| compound | case | method | remark | result |
|---|---|---|---|---|
| cyclo[C(CH₂CH₃)CH₂CH₂CH₂CH₂](ads) on Rh(111) | - | r2SCAN+rVV10//rev-vdW-DF2 | the same calculation in rev-vdW-DF2 missed its lab check; the slab's lower magnetic state isn't used | formation energy (against CH4(g) and H2(g)) 4.86 eV |
| SiF3 adsorbed on Mo(110) | - | RPBE//rev-vdW-DF2 | the same calculation in rev-vdW-DF2 missed its lab check | formation energy (against HF(g), SiH4(g) and H2(g)) -4.06 eV |
| Ru(cyclo[CH2CHCHCHCHCH])(cymene) adsorbed on Ru(10-11) | cymene: p-cymene | RPBE//rev-vdW-DF2 | the same calculation in rev-vdW-DF2 missed its lab check | formation energy (against Ru(s), CH4(g) and H2(g)) 17.53 eV |